Relaxed structures from a DFT study of these cases:
- a 2-atom Sn cluster on monolayer 1T-SnS2
- a single Sn adatom on monolayer 1T-SnS2
- a 3-atom Sn cluster on monolayer 1T-SnS2
- a 4-atom Sn cluster on monolayer 1T-SnS2
- a 5-atom Sn cluster on monolayer 1T-SnS2
- a 6-atom Sn cluster on monolayer 1T-SnS2

They can include metastable forms and reference structures, such as a clean host or a free molecule. Learned potentials proposed many of the starting structures, and made any amorphous part.

A slab (S32Sn17), relaxed in r2SCAN+rVV10:
49
Lattice="14.6212 0 0 7.3106 12.6623 0 0 0 21.4" pbc="T T F"
S 16.449 5.285 1.948
S 14.629 8.438 1.949
S 18.262 8.433 1.935
S 3.672 2.106 1.998
S 7.217 2.057 1.999
S 11.056 2.062 2.001
S 14.608 2.106 1.998
S 5.498 5.267 2.008
S 12.778 5.267 2.022
S 9.141 5.378 2.001
S 7.328 8.437 1.986
S 10.955 8.432 1.998
S 9.144 11.61 1.98
S 12.798 11.624 1.998
S 16.448 11.625 2.009
S 20.109 11.625 1.986
Sn 9.133 3.162 3.15
Sn 16.448 3.171 3.428
Sn 14.632 6.337 3.427
Sn 18.265 6.339 3.42
Sn 12.798 9.493 3.428
Sn 16.45 9.483 3.42
Sn 20.097 9.493 3.416
Sn 5.44 3.179 3.515
Sn 12.836 3.173 3.518
Sn 7.277 6.369 3.501
Sn 10.994 6.364 3.518
Sn 9.137 9.51 3.461
Sn 14.612 12.619 3.515
Sn 18.292 12.615 3.501
Sn 7.322 12.655 3.46
Sn 10.958 12.658 3.463
S 1.827 1.05 4.916
S 12.794 1.044 4.949
S 3.593 4.231 4.911
S 14.677 4.23 4.916
S 5.445 7.433 4.904
S 9.129 7.392 4.949
S 12.83 7.43 4.916
S 16.447 7.385 4.895
S 14.6 10.493 4.911
S 18.298 10.496 4.905
S 7.313 10.553 4.912
S 10.961 10.554 4.916
S 5.479 1.053 4.954
S 9.154 0.597 5.148
S 6.921 4.463 5.147
S 11.352 4.444 5.161
Sn 9.134 3.163 6.045

A slab (S32Sn17), relaxed in r2SCAN+rVV10:
49
Lattice="14.6212 0 0 7.3106 12.6623 0 0 0 21.4" pbc="T T F"
S 19.864 11.469 1.848
S 14.615 2.397 1.852
S 9.383 11.459 1.852
S 3.64 2.103 2.037
S 7.311 2.127 2.027
S 10.983 2.106 2.038
S 5.497 5.267 2.027
S 9.12 5.266 2.021
S 12.792 5.309 2.013
S 16.457 5.311 2.018
S 10.994 8.425 2.013
S 14.624 8.443 2.016
S 18.248 8.421 2.016
S 7.316 8.458 2.038
S 12.828 11.596 2.018
S 16.417 11.594 2.016
Sn 0.003 0.002 2.935
Sn 12.807 3.214 3.447
Sn 16.429 3.211 3.448
Sn 9.188 9.485 3.447
Sn 20.058 9.489 3.444
Sn 10.995 12.624 3.448
Sn 18.246 12.626 3.445
Sn 7.311 0.001 3.499
Sn 5.484 3.166 3.499
Sn 9.134 3.169 3.497
Sn 3.655 6.331 3.498
Sn 7.311 6.325 3.497
Sn 10.967 6.332 3.493
Sn 14.621 6.351 3.493
Sn 12.81 9.486 3.494
Sn 16.432 9.487 3.494
S 5.47 1.045 4.95
S 9.149 1.046 4.947
S 3.64 4.214 4.949
S 10.978 4.215 4.948
S 14.615 4.219 4.95
S 5.479 7.401 4.947
S 9.139 7.399 4.947
S 10.962 10.549 4.95
S 18.276 10.551 4.948
S 1.959 1.131 5.011
S 12.668 1.131 5.001
S 7.306 4.218 4.973
S 12.812 7.396 4.975
S 16.433 7.395 4.973
S 7.313 10.405 5.001
S 14.62 10.535 4.973
Sn 0.001 0 6.355

A slab (S32Sn17), relaxed in r2SCAN+rVV10:
49
Lattice="14.6212 0 0 7.3106 12.6623 0 0 0 21.4" pbc="T T F"
S 13.009 5.148 1.875
S 8.926 5.153 1.871
S 10.962 8.692 1.876
S 3.659 2.113 2.006
S 7.29 2.098 2.011
S 10.97 2.127 2.033
S 14.642 2.102 2.007
S 5.462 5.265 2.011
S 16.472 5.267 2.012
S 7.328 8.437 2.033
S 14.606 8.433 2.035
S 18.275 8.458 2.013
S 9.141 11.63 2.007
S 12.798 11.632 2.013
S 16.462 11.598 2.013
S 20.085 11.596 2.006
Sn 10.966 6.331 2.973
Sn 0 0 3.478
Sn 3.655 0.018 3.483
Sn 7.311 -0.001 3.485
Sn 12.835 3.148 3.457
Sn 1.843 3.156 3.483
Sn 5.468 3.157 3.484
Sn 9.1 3.153 3.458
Sn 3.655 6.332 3.485
Sn 7.28 6.304 3.457
Sn 14.651 6.301 3.461
Sn 9.145 9.541 3.458
Sn 12.783 9.538 3.462
Sn 16.452 9.499 3.487
Sn 20.098 9.501 3.483
Sn 18.277 12.655 3.484
S 9.132 1.058 4.941
S 12.798 1.057 4.939
S 7.31 4.221 4.948
S 14.618 4.215 4.948
S 5.482 7.38 4.94
S 16.448 7.379 4.943
S 7.315 10.555 4.939
S 10.96 10.552 4.948
S 14.614 10.554 4.944
S 1.844 1.065 4.96
S 5.469 1.063 4.96
S 10.97 4.006 5.043
S 3.655 4.205 4.96
S 8.954 7.498 5.043
S 18.273 10.55 4.959
S 12.98 7.494 5.053
Sn 10.966 6.331 6.3

A slab (S32Sn17), relaxed in r2SCAN+rVV10:
49
Lattice="14.6212 0 0 7.3106 12.6623 0 0 0 21.4" pbc="T T F"
S 3.656 2.109 2.029
S 7.279 2.111 1.977
S 10.997 2.109 1.974
S 14.621 2.111 2.025
S 5.484 5.277 2.015
S 9.136 5.321 1.981
S 12.794 5.278 2.012
S 16.448 5.278 2.029
S 7.349 8.417 1.981
S 10.93 8.421 1.981
S 14.638 8.413 1.978
S 18.261 8.414 1.977
S 9.14 11.606 2.011
S 12.777 11.636 1.978
S 16.45 11.608 1.988
S 20.118 11.635 1.974
Sn 7.272 0.022 3.38
Sn 11.004 0.022 3.377
Sn 9.138 3.24 3.411
Sn 5.547 9.459 3.411
Sn 12.731 9.461 3.414
Sn 16.449 9.452 3.38
Sn 0.01 0.001 3.485
Sn 3.645 0.001 3.489
Sn 1.827 3.165 3.497
Sn 5.476 3.174 3.491
Sn 12.799 3.174 3.486
Sn 3.659 6.321 3.491
Sn 7.304 6.328 3.488
Sn 10.972 6.329 3.485
Sn 14.617 6.322 3.49
Sn 9.139 9.503 3.485
S 5.501 1.043 4.937
S 12.771 1.042 4.932
S 7.304 4.232 4.95
S 10.973 4.231 4.947
S 5.489 7.375 4.95
S 9.139 7.387 4.941
S 12.789 7.371 4.95
S 16.448 7.408 4.937
S 7.323 10.554 4.947
S 10.951 10.556 4.949
S 1.826 1.043 4.966
S 9.142 0.984 4.951
S 3.664 4.226 4.969
S 14.61 4.226 4.966
S 14.684 10.588 4.956
S 18.217 10.591 4.951
Sn 16.452 11.609 6.59

A slab (S32Sn17), relaxed in PBEsol:
49
Lattice="14.5828 0 0 7.2914 12.629 0 0 0 21.3437" pbc="T T F"
S 9.114 5.295 1.911
S 7.32 8.403 1.911
S 10.909 8.403 1.911
S 3.645 2.104 2.006
S 7.295 2.1 1.987
S 10.933 2.1 1.989
S 14.582 2.104 2.008
S 5.461 5.258 1.977
S 12.768 5.257 1.979
S 16.405 5.262 2.006
S 14.584 8.425 1.987
S 18.226 8.425 1.987
S 9.114 11.586 1.979
S 12.765 11.575 1.988
S 16.407 11.578 2.023
S 20.045 11.576 1.989
Sn 7.26 0.018 3.432
Sn 10.968 0.018 3.434
Sn 9.114 3.259 3.371
Sn 7.287 6.312 3.43
Sn 10.941 6.312 3.432
Sn 5.556 9.421 3.37
Sn 12.672 9.421 3.37
Sn 16.406 9.436 3.432
Sn 9.114 9.477 3.432
Sn 0.012 0.004 3.482
Sn 3.633 0.004 3.481
Sn 1.823 3.157 3.487
Sn 5.459 3.166 3.479
Sn 12.769 3.166 3.482
Sn 3.648 6.302 3.479
Sn 14.58 6.302 3.48
S 7.312 4.22 4.923
S 10.916 4.219 4.925
S 5.487 7.38 4.923
S 9.113 7.366 4.895
S 12.742 7.381 4.923
S 7.289 10.501 4.925
S 10.94 10.502 4.924
S 1.824 1.046 4.97
S 5.478 1.047 4.956
S 9.114 1.018 5.003
S 12.75 1.047 4.957
S 3.652 4.213 4.968
S 14.578 4.214 4.97
S 16.406 7.378 4.955
S 14.612 10.541 5.002
S 18.198 10.541 5.003
Sn 16.404 11.576 6.583

A slab (S32Sn17), relaxed in rev-vdW-DF2:
49
Lattice="14.7316 0 0 7.3658 12.7579 0 0 0 21.5616" pbc="T T F"
S 9.207 5.351 1.942
S 7.396 8.488 1.942
S 11.018 8.488 1.942
S 3.682 2.126 2.034
S 7.365 2.126 2.004
S 11.049 2.125 2.005
S 14.732 2.127 2.034
S 5.519 5.313 2.007
S 12.897 5.312 2.008
S 16.572 5.316 2.034
S 14.732 8.505 2.004
S 18.413 8.505 2.004
S 9.207 11.702 2.008
S 12.89 11.695 2.004
S 16.574 11.695 2.027
S 20.255 11.695 2.005
Sn 9.207 3.292 3.403
Sn 5.612 9.517 3.402
Sn 12.802 9.518 3.402
Sn 0.012 0.004 3.519
Sn 3.67 0.004 3.519
Sn 7.334 0.018 3.45
Sn 11.08 0.018 3.452
Sn 1.841 3.189 3.528
Sn 5.515 3.199 3.519
Sn 12.899 3.199 3.52
Sn 3.686 6.366 3.518
Sn 7.361 6.376 3.477
Sn 11.053 6.376 3.477
Sn 14.729 6.366 3.519
Sn 16.573 9.532 3.45
Sn 9.207 9.574 3.477
S 9.207 1.018 5.041
S 1.842 1.056 5.021
S 5.54 1.054 4.999
S 12.873 1.053 5
S 3.689 4.256 5.021
S 7.386 4.26 4.975
S 11.028 4.26 4.976
S 14.726 4.257 5.021
S 9.206 7.442 4.952
S 5.541 7.457 4.975
S 12.874 7.457 4.975
S 16.573 7.461 4.999
S 7.361 10.61 4.976
S 11.054 10.61 4.975
S 14.77 10.654 5.04
S 18.376 10.655 5.041
Sn 16.572 11.694 6.655

A slab (S32Sn18), relaxed in r2SCAN+rVV10:
50
Lattice="14.6212 0 0 7.3106 12.6623 0 0 0 21.4" pbc="T T F"
S 5.47 5.418 1.923
S 3.513 2.024 1.981
S 7.459 2.018 1.977
S 10.979 2.131 1.993
S 14.61 2.133 1.99
S 9.152 5.265 2.029
S 12.791 5.301 2.02
S 16.44 5.273 2.024
S 10.98 8.443 2.025
S 14.6 8.443 2.017
S 7.313 8.467 1.968
S 18.287 8.469 1.955
S 9.131 11.573 1.973
S 16.465 11.581 1.957
S 20.112 11.61 1.96
S 12.798 11.64 2.063
Sn 5.484 3.181 3.29
Sn 7.303 6.392 3.404
Sn 18.277 6.398 3.392
Sn 20.105 9.508 3.445
Sn 10.88 12.63 3.433
Sn 14.715 12.625 3.417
Sn 18.31 12.654 3.441
Sn 21.904 12.656 3.439
Sn 9.196 3.151 3.476
Sn 12.793 3.167 3.476
Sn 16.391 3.155 3.474
Sn 10.975 6.333 3.497
Sn 14.607 6.336 3.491
Sn 9.133 9.49 3.471
Sn 12.794 9.489 3.497
Sn 16.459 9.496 3.452
S 12.797 1.04 4.934
S 5.467 7.377 4.895
S 9.135 7.393 4.935
S 16.453 7.398 4.921
S 7.288 10.538 4.92
S 18.306 10.538 4.919
S 10.96 10.566 4.945
S 14.63 10.573 4.935
S 1.79 1.009 4.953
S 9.16 1.003 4.95
S 10.992 4.213 4.956
S 14.589 4.217 4.953
S 3.478 4.272 5.024
S 7.488 4.261 5.037
S 12.793 7.397 4.976
S 5.472 0.977 5.164
Sn 3.996 2.498 6.777
Sn 6.993 2.494 6.787

A slab (S32Sn18), relaxed in r2SCAN+rVV10:
50
Lattice="14.6212 0 0 7.3106 12.6623 0 0 0 21.4" pbc="T T F"
S 10.951 2.054 1.924
S 12.78 11.675 1.949
S 16.452 11.657 1.935
S 3.671 2.084 1.987
S 7.272 2.131 1.96
S 14.56 2.06 2.013
S 12.802 5.234 2.001
S 5.492 5.31 2.009
S 9.122 5.321 1.978
S 16.468 5.326 2.007
S 7.322 8.435 2.039
S 10.933 8.421 1.993
S 14.659 8.435 1.98
S 9.145 11.589 2.016
S 20.106 11.604 2.027
S 18.242 8.43 2.058
Sn 14.637 6.335 3.34
Sn 7.302 0.038 3.435
Sn 12.709 3.075 3.368
Sn 9.114 3.167 3.416
Sn 10.922 6.322 3.436
Sn 12.779 9.598 3.389
Sn 16.449 9.62 3.393
Sn 3.644 0.003 3.475
Sn 1.87 3.11 3.47
Sn 5.486 3.174 3.467
Sn 3.7 6.31 3.504
Sn 7.311 6.343 3.502
Sn 5.49 9.497 3.52
Sn 9.139 9.495 3.5
Sn 7.32 12.632 3.501
Sn 18.277 12.66 3.458
S 5.489 1.042 4.925
S 9.133 1.037 4.902
S 12.78 1.063 4.938
S 7.312 4.229 4.934
S 11.001 4.188 4.92
S 12.828 7.297 4.934
S 10.969 10.58 4.945
S 14.668 10.59 4.905
S 18.227 10.58 4.947
S 1.841 0.967 4.983
S 3.738 4.236 5.012
S 5.49 7.372 4.992
S 9.145 7.379 4.972
S 16.429 7.35 4.967
S 7.328 10.554 4.987
S 14.613 4.288 5.055
Sn 12.987 5.648 6.848
Sn 16.04 5.643 6.844

A slab (S32Sn18), relaxed in r2SCAN+rVV10:
50
Lattice="14.6212 0 0 7.3106 12.6623 0 0 0 21.4" pbc="T T F"
S 7.237 2.061 1.837
S 11.116 2.064 1.943
S 5.453 5.321 1.906
S 9.13 5.377 1.908
S 7.31 8.533 1.94
S 3.619 2.091 1.992
S 16.41 5.274 2.04
S 18.247 8.448 2.003
S 10.964 8.468 2.041
S 9.127 11.62 2.018
S 12.739 11.587 2.031
S 16.461 11.583 2.003
S 20.13 11.601 1.986
S 14.628 2.125 2.054
S 12.764 5.248 2.109
S 14.594 8.427 2.065
Sn 9.159 3.147 3.165
Sn 5.467 3.186 3.291
Sn 7.289 6.441 3.313
Sn 14.59 12.631 3.379
Sn 18.34 12.627 3.429
Sn 0.006 0.002 3.504
Sn 16.448 3.174 3.522
Sn 18.26 6.337 3.454
Sn 10.932 6.383 3.492
Sn 9.132 9.523 3.496
Sn 12.79 9.488 3.547
Sn 16.442 9.486 3.505
Sn 20.09 9.504 3.466
Sn 10.912 12.653 3.5
Sn 12.823 3.132 3.55
Sn 14.608 6.326 3.554
S 7.332 4.206 4.811
S 9.216 0.977 4.916
S 3.723 4.211 4.912
S 5.511 7.369 4.895
S 9.072 7.396 4.926
S 18.294 10.536 4.948
S 12.812 1.02 4.993
S 1.832 1.052 4.995
S 5.612 1.134 4.986
S 10.92 4.159 5.014
S 14.632 4.206 5.022
S 12.761 7.381 5.013
S 16.469 7.382 4.98
S 7.309 10.547 4.956
S 10.954 10.556 4.996
S 14.627 10.559 4.963
Sn 9.959 2.463 6.812
Sn 6.766 2.808 6.816

A slab (S32Sn18, net moment 0.4 μB), relaxed in r2SCAN+rVV10:
50
Lattice="14.6212 0 0 7.3106 12.6623 0 0 0 21.4" pbc="T T F"
S 10.944 2.067 1.945
S 3.645 2.095 2.002
S 7.293 2.121 1.966
S 14.605 2.07 2.024
S 12.763 5.244 1.972
S 5.487 5.304 1.999
S 9.127 5.307 1.966
S 16.504 5.279 1.997
S 7.306 8.449 2.026
S 10.959 8.43 1.998
S 18.276 8.428 2.045
S 14.628 8.477 1.956
S 9.129 11.606 2.028
S 20.113 11.597 2.031
S 12.785 11.67 1.952
S 16.444 11.652 1.954
Sn 14.634 6.333 3.321
Sn 7.305 0.032 3.449
Sn 12.721 3.098 3.385
Sn 9.114 3.169 3.426
Sn 10.924 6.312 3.426
Sn 12.784 9.594 3.369
Sn 16.451 9.592 3.394
Sn 3.64 0.007 3.487
Sn 1.864 3.127 3.485
Sn 5.489 3.173 3.46
Sn 3.701 6.306 3.491
Sn 7.312 6.337 3.487
Sn 5.492 9.495 3.511
Sn 9.134 9.495 3.495
Sn 7.314 12.647 3.511
Sn 18.28 12.66 3.47
S 5.495 1.045 4.93
S 9.129 1.048 4.915
S 7.32 4.214 4.935
S 10.966 4.198 4.931
S 12.783 7.341 4.926
S 10.998 10.55 4.937
S 14.62 10.56 4.897
S 18.249 10.562 4.947
S 1.834 1.003 4.991
S 12.783 1.052 4.953
S 3.719 4.221 4.995
S 5.491 7.38 4.977
S 9.155 7.369 4.952
S 16.469 7.361 4.97
S 7.313 10.552 4.984
S 14.626 4.264 5.1
Sn 12.991 5.71 6.846
Sn 16.033 5.662 6.845

A slab (S32Sn18, net moment 2 μB), relaxed in r2SCAN+rVV10:
50
Lattice="14.6212 0 0 7.3106 12.6623 0 0 0 21.4" pbc="T T F"
S 3.654 2.111 2.003
S 10.967 2.114 2.025
S 7.3 2.152 1.977
S 14.631 2.151 1.98
S 5.481 5.278 2.024
S 9.097 5.266 1.981
S 12.834 5.265 1.982
S 16.45 5.277 2.025
S 7.311 8.44 2.004
S 14.621 8.44 2.003
S 18.277 8.438 2.022
S 10.965 8.468 1.986
S 9.165 11.59 1.981
S 12.767 11.591 1.979
S 16.478 11.577 1.973
S 20.077 11.577 1.975
Sn 9.096 3.191 3.41
Sn 12.835 3.191 3.414
Sn 10.966 6.382 3.427
Sn 7.358 12.635 3.417
Sn 14.575 12.636 3.414
Sn 18.277 12.614 3.402
Sn 3.656 0.007 3.477
Sn 1.838 3.167 3.483
Sn 5.472 3.167 3.48
Sn 3.655 6.331 3.493
Sn 7.305 6.34 3.483
Sn 14.627 6.339 3.484
Sn 5.487 9.487 3.48
Sn 9.131 9.492 3.48
Sn 12.8 9.492 3.478
Sn 16.445 9.487 3.478
S 1.847 1.059 4.941
S 5.466 1.059 4.937
S 7.315 4.215 4.943
S 14.616 4.217 4.946
S 9.123 7.4 4.944
S 12.81 7.403 4.945
S 7.314 10.536 4.939
S 14.618 10.536 4.936
S 10.967 10.553 4.931
S 18.275 10.562 4.938
S 9.157 1.065 4.954
S 12.773 1.063 4.955
S 3.656 4.21 4.959
S 10.963 4.198 4.962
S 5.491 7.393 4.959
S 16.441 7.393 4.959
Sn 10.967 2.094 6.608
Sn 10.987 1.98 9.393

A slab (S32Sn18), relaxed in PBEsol:
50
Lattice="14.5828 0 0 7.2914 12.629 0 0 0 21.3437" pbc="T T F"
S 7.224 2.058 1.807
S 11.098 2.059 1.934
S 5.432 5.312 1.885
S 9.112 5.358 1.887
S 7.287 8.517 1.908
S 3.605 2.086 1.983
S 16.369 5.255 2.041
S 10.935 8.449 2.006
S 14.558 8.396 2.047
S 18.199 8.421 1.99
S 16.426 11.544 1.979
S 9.089 11.599 1.996
S 12.693 11.554 1.999
S 20.078 11.576 1.974
S 14.589 2.124 2.057
S 12.735 5.229 2.101
Sn 9.138 3.132 3.154
Sn 5.462 3.181 3.278
Sn 7.268 6.428 3.288
Sn 14.55 12.589 3.343
Sn 18.291 12.591 3.426
Sn 14.581 0.005 3.512
Sn 1.828 3.165 3.536
Sn 18.216 6.319 3.457
Sn 10.902 6.377 3.469
Sn 9.103 9.501 3.47
Sn 12.755 9.464 3.526
Sn 16.399 9.459 3.497
Sn 20.037 9.48 3.454
Sn 10.87 12.617 3.483
Sn 12.793 3.123 3.56
Sn 14.57 6.309 3.557
S 7.339 4.197 4.807
S 9.178 0.969 4.909
S 3.736 4.197 4.927
S 5.507 7.35 4.894
S 9.046 7.382 4.909
S 18.244 10.504 4.95
S 1.826 1.043 5.007
S 12.764 1.018 5.015
S 5.603 1.12 4.976
S 10.884 4.159 5.005
S 14.597 4.2 5.041
S 12.717 7.367 5.008
S 16.427 7.364 4.988
S 7.29 10.515 4.955
S 10.92 10.527 4.981
S 14.582 10.533 4.951
Sn 9.931 2.476 6.767
Sn 6.71 2.749 6.758

A slab (S32Sn18), relaxed in rev-vdW-DF2:
50
Lattice="14.7316 0 0 7.3658 12.7579 0 0 0 21.5616" pbc="T T F"
S 7.279 2.077 1.815
S 11.223 2.067 1.95
S 5.492 5.367 1.905
S 9.203 5.431 1.904
S 7.36 8.604 1.941
S 3.641 2.104 2
S 11.051 8.538 2.039
S 18.384 8.51 2.018
S 9.18 11.709 2.016
S 12.826 11.668 2.031
S 16.594 11.665 2.012
S 20.279 11.689 2.004
S 14.74 2.144 2.072
S 12.865 5.289 2.117
S 16.536 5.314 2.056
S 14.707 8.488 2.072
Sn 9.227 3.165 3.172
Sn 5.518 3.213 3.304
Sn 7.343 6.496 3.325
Sn 14.699 12.727 3.389
Sn 14.73 0.003 3.541
Sn 11.015 6.441 3.501
Sn 18.4 6.385 3.488
Sn 9.197 9.595 3.515
Sn 16.563 9.557 3.541
Sn 20.238 9.576 3.498
Sn 10.975 12.739 3.504
Sn 18.475 12.724 3.468
Sn 12.921 3.157 3.585
Sn 16.575 3.199 3.559
Sn 14.719 6.377 3.587
Sn 12.89 9.561 3.573
S 7.393 4.242 4.865
S 5.562 7.424 4.943
S 9.284 0.962 4.987
S 1.85 1.055 5.042
S 5.653 1.14 5.029
S 3.764 4.239 4.964
S 16.595 7.435 5.035
S 9.141 7.451 4.962
S 7.366 10.624 5.004
S 11.032 10.639 5.032
S 14.729 10.633 5.011
S 18.433 10.61 5.004
S 12.905 1.032 5.055
S 11.021 4.209 5.06
S 14.746 4.241 5.077
S 12.847 7.439 5.056
Sn 10.03 2.513 6.838
Sn 6.735 2.793 6.841

A slab (S32Sn18, net moment 2 μB), relaxed in PBEsol:
50
Lattice="14.5828 0 0 7.2914 12.629 0 0 0 21.3437" pbc="T T F"
S 10.938 8.449 1.947
S 9.143 11.56 1.943
S 3.647 2.111 1.979
S 7.288 2.149 1.973
S 10.933 2.104 2.036
S 14.587 2.15 1.964
S 9.072 5.241 1.97
S 12.802 5.243 1.966
S 5.468 5.262 2.009
S 16.407 5.263 2.006
S 7.286 8.416 1.978
S 14.588 8.417 1.979
S 18.227 8.419 2.007
S 12.738 11.563 1.95
S 16.441 11.552 1.97
S 20.013 11.551 1.965
Sn 9.072 3.181 3.43
Sn 12.802 3.182 3.419
Sn 10.937 6.373 3.397
Sn 7.344 12.598 3.389
Sn 14.532 12.6 3.406
Sn 18.228 12.581 3.424
Sn 3.646 0.008 3.451
Sn 1.834 3.159 3.47
Sn 5.457 3.158 3.475
Sn 3.646 6.315 3.486
Sn 7.285 6.324 3.473
Sn 14.589 6.324 3.471
Sn 5.473 9.462 3.47
Sn 9.108 9.467 3.45
Sn 12.767 9.468 3.452
Sn 16.401 9.462 3.473
S 1.842 1.051 4.927
S 5.443 1.052 4.935
S 14.581 4.208 4.945
S 9.103 7.387 4.93
S 12.77 7.385 4.93
S 7.303 10.508 4.927
S 10.936 10.524 4.911
S 14.571 10.502 4.934
S 18.23 10.525 4.948
S 9.126 1.059 4.986
S 12.752 1.061 4.972
S 3.644 4.197 4.96
S 7.29 4.211 4.952
S 10.94 4.195 4.979
S 5.479 7.375 4.959
S 16.394 7.373 4.959
Sn 10.947 2.1 6.573
Sn 11.066 2.137 9.364

A slab (S32Sn18, net moment 2 μB), relaxed in rev-vdW-DF2:
50
Lattice="14.7316 0 0 7.3658 12.7579 0 0 0 21.5616" pbc="T T F"
S 3.684 2.132 2.01
S 11.043 2.125 2.043
S 7.355 2.176 1.988
S 14.743 2.174 1.978
S 5.522 5.317 2.039
S 9.159 5.3 1.987
S 12.937 5.301 1.981
S 16.576 5.317 2.035
S 7.362 8.503 2.01
S 11.049 8.542 1.977
S 14.736 8.503 2.01
S 18.414 8.502 2.036
S 9.242 11.675 1.974
S 12.863 11.679 1.981
S 16.61 11.662 1.985
S 20.22 11.663 1.981
Sn 9.161 3.215 3.446
Sn 12.934 3.215 3.434
Sn 11.049 6.441 3.424
Sn 7.422 12.726 3.416
Sn 14.681 12.729 3.436
Sn 18.414 12.707 3.44
Sn 3.684 0.009 3.498
Sn 1.853 3.191 3.509
Sn 5.512 3.191 3.515
Sn 3.683 6.379 3.528
Sn 7.359 6.388 3.513
Sn 14.738 6.388 3.51
Sn 5.529 9.558 3.51
Sn 9.2 9.564 3.498
Sn 12.899 9.564 3.499
Sn 16.568 9.558 3.513
S 1.858 1.063 4.978
S 5.499 1.066 4.987
S 9.224 1.073 5.023
S 12.875 1.077 5.007
S 3.681 4.239 5.012
S 11.052 4.23 5.015
S 14.724 4.247 4.989
S 7.371 4.251 4.997
S 16.561 7.448 5.011
S 5.536 7.45 5.012
S 9.196 7.459 4.982
S 12.901 7.457 4.981
S 7.374 10.617 4.978
S 11.048 10.632 4.97
S 14.723 10.609 4.987
S 18.416 10.639 4.992
Sn 11.057 2.125 6.622
Sn 11.241 2.214 9.444

A slab (S32Sn19), relaxed in r2SCAN+rVV10:
51
Lattice="14.6212 0 0 7.3106 12.6623 0 0 0 21.4" pbc="T T F"
S 3.626 2.093 1.966
S 7.334 2.07 1.969
S 10.956 2.071 1.956
S 14.64 2.107 1.982
S 5.459 5.316 1.97
S 12.792 5.319 2.018
S 16.443 5.288 2.006
S 11.002 8.418 2.018
S 14.612 8.436 2.034
S 18.27 8.441 2.009
S 7.271 8.453 1.956
S 9.145 11.625 1.983
S 12.801 11.596 2.007
S 16.445 11.602 2.009
S 20.108 11.609 1.981
S 9.16 5.289 2.053
Sn 5.431 3.136 3.372
Sn 9.179 3.087 3.385
Sn 12.831 3.141 3.445
Sn 7.262 6.406 3.385
Sn 9.135 9.541 3.445
Sn 16.444 3.176 3.471
Sn 10.998 6.349 3.48
Sn 14.626 6.332 3.5
Sn 18.262 6.34 3.473
Sn 12.797 9.501 3.5
Sn 16.445 9.495 3.49
Sn 20.089 9.514 3.463
Sn 14.621 12.645 3.473
Sn 18.284 12.64 3.463
Sn 10.973 12.653 3.471
Sn 21.928 12.66 3.458
S 5.487 1.034 4.936
S 9.145 1.039 4.934
S 12.806 1.018 4.929
S 1.827 1.055 4.919
S 3.639 4.235 4.936
S 7.322 4.227 4.933
S 5.472 7.4 4.934
S 7.285 10.581 4.929
S 18.289 10.559 4.949
S 10.963 4.219 4.984
S 14.65 4.221 4.953
S 9.136 7.385 4.984
S 12.789 7.384 4.976
S 16.454 7.376 4.963
S 10.981 10.576 4.953
S 14.615 10.562 4.963
Sn 9.063 5.232 6.706
Sn 6.349 3.666 7.324
Sn 8.155 4.708 9.245

A slab (S32Sn19), relaxed in r2SCAN+rVV10:
51
Lattice="14.6212 0 0 7.3106 12.6623 0 0 0 21.4" pbc="T T F"
S 9.126 5.282 1.946
S 3.655 2.096 2.019
S 7.274 2.109 1.96
S 11.002 2.094 1.976
S 14.627 2.104 2.026
S 16.418 5.247 2.002
S 5.489 5.273 1.964
S 12.827 5.252 1.97
S 7.323 8.448 1.971
S 14.637 8.41 2.031
S 18.259 8.448 1.986
S 10.942 8.474 1.96
S 9.152 11.621 2.027
S 12.784 11.612 2.039
S 16.481 11.614 2.04
S 20.112 11.645 2.016
Sn 7.293 0.085 3.442
Sn 9.143 3.184 3.416
Sn 3.677 6.297 3.432
Sn 7.306 6.336 3.441
Sn 10.952 6.315 3.405
Sn 5.522 9.489 3.44
Sn 12.717 9.467 3.43
Sn 16.488 9.473 3.413
Sn 0.008 0.006 3.5
Sn 3.647 0.009 3.513
Sn 10.988 0.031 3.47
Sn 1.828 3.156 3.49
Sn 5.471 3.176 3.462
Sn 12.793 3.165 3.466
Sn 14.608 6.292 3.459
Sn 9.127 9.507 3.473
S 3.67 4.215 4.943
S 7.302 4.242 4.898
S 10.963 4.227 4.905
S 12.754 7.324 4.942
S 5.494 7.378 4.908
S 9.122 7.383 4.899
S 1.832 1.056 4.976
S 5.463 1.094 4.963
S 9.171 1.116 4.961
S 12.785 1.065 4.959
S 14.609 4.218 4.953
S 16.436 7.349 4.964
S 7.322 10.547 4.953
S 14.666 10.516 5.026
S 10.937 10.554 4.962
S 18.298 10.573 4.972
Sn 14.752 8.641 6.896
Sn 16.348 11.383 6.892
Sn 16.226 9.62 9.077

A slab (S32Sn19), relaxed in r2SCAN+rVV10:
51
Lattice="14.6212 0 0 7.3106 12.6623 0 0 0 21.4" pbc="T T F"
S 20.058 11.781 1.786
S 14.639 2.201 1.946
S 7.467 8.309 1.921
S 18.179 8.371 1.922
S 7.289 2.092 2.038
S 10.944 2.17 1.996
S 5.476 5.232 2.015
S 12.789 5.329 2
S 16.45 5.331 1.995
S 10.983 8.418 2.04
S 14.603 8.437 2.007
S 9.189 11.543 1.992
S 12.806 11.606 2.032
S 16.424 11.588 2.018
S 3.633 2.078 2.052
S 9.136 5.256 2.05
Sn 14.601 0.007 3.218
Sn 5.503 9.471 3.188
Sn 10.941 0.035 3.369
Sn 12.784 3.252 3.428
Sn 16.444 3.259 3.417
Sn 7.311 0.006 3.522
Sn 5.477 3.154 3.511
Sn 9.119 3.172 3.515
Sn 3.688 6.335 3.486
Sn 7.298 6.308 3.499
Sn 10.955 6.325 3.522
Sn 14.621 6.352 3.495
Sn 9.155 9.42 3.491
Sn 12.799 9.486 3.503
Sn 16.429 9.451 3.45
Sn 10.993 12.614 3.492
S 1.801 1.002 4.925
S 12.833 1.058 4.853
S 14.622 4.229 4.943
S 5.468 1.039 4.984
S 9.146 1.072 4.951
S 3.616 4.213 4.95
S 7.3 4.211 4.981
S 10.993 4.221 4.976
S 5.488 7.306 4.956
S 9.139 7.348 4.997
S 12.808 7.374 4.976
S 16.462 7.386 4.954
S 10.982 10.525 4.985
S 14.637 10.536 4.957
S 18.208 10.687 4.997
S 7.363 10.642 5.071
Sn 19.896 10.319 6.822
Sn 8.511 12.175 6.916
Sn 13.047 0.646 7.32
